Calculated properties

In the lab, unstrained Cu3SbS4 (famatinite, I-42m) shows a band gap of 0.74 eV (298 K). When famatinite Cu3SbS4 (I-42m) (+2.4% biaxial strain in the (100) plane) is calculated with HSE06 hybrid DFT (remark: doubtful), the calculated band gap is 0.7 eV.

We ran DFT (PBEsol) on Cd3SSeTe (Imm2) and found that its shear sound speed (polycrystalline) is 1.657 km s⁻¹ and its Debye temperature from elastic constants is 181.3 K.